Calculations on the reaction CH2C(CH)O* → CHCO* + CH2* on Cu(111) with optB88-vdW//rev-vdW-DF2 (remark: not checked against measurements) yield a surface reaction energy ΔE, each adsorbate in its own cell of 0.51 eV.
With transition-state theory on HSE06-D3(BJ)//r2SCAN+rVV10, we obtain for the reaction Ru(tmm)(CO)3 → Ru(tmm)(CO)2* + CO (Ru(tmm)(CO)3 = tricarbonyl(trimethylenemethane)ruthenium) at a full inhibitor layer of trimethoxy(propyl)silane (bound by Si(nPr)(OMe)3 + H* → SiC5H13O2* + CH4O; 1.6 per nm²) on amorphous Ta2O5 with 4.7 OH/nm² (1.27 nm² cell, gas at 10 Pa) (remark: not checked against measurements; an unconfirmed saddle; one patch of a glass that a learned potential made; the slab has a lower form; with estimated vibrations) a log10(r_net / s⁻¹) per site at 150 °C, competing reactions neglected of -13.9, a log10(r_net / s⁻¹) per site at 250 °C, competing reactions neglected of -11.4 and a log10(r_net / s⁻¹) per site at 350 °C, competing reactions neglected of -9.7.